Simulation summary

formula, symmetry, system, theory, total magnetic moment per cell [μB], largest atomic spin magnetic moment [μB]
trigonal Li₂BaMnV₂O₈, P-3, "neutral missing Li atom (Va_Li), calculated in a cell of 42 atoms", r2SCAN+rVV10, 14, 3.954
monoclinic LaCrOSe₂, C2/m, "Pt-for-Cr substitution (Pt_Cr) (12-fold site), 1-in-6 replacement", HSE12s, 14.63, 3.179
Pb2VO2F5, P-1, "Ag substituting for Pb (site 1 of 2), 1 in 8", r2SCAN meta-GGA, 1, 0.506
B4 magnesium selenide, -, "P-for-Se substitution (P_Se), 1-in-24 replacement", AM05, 0.997, 0.270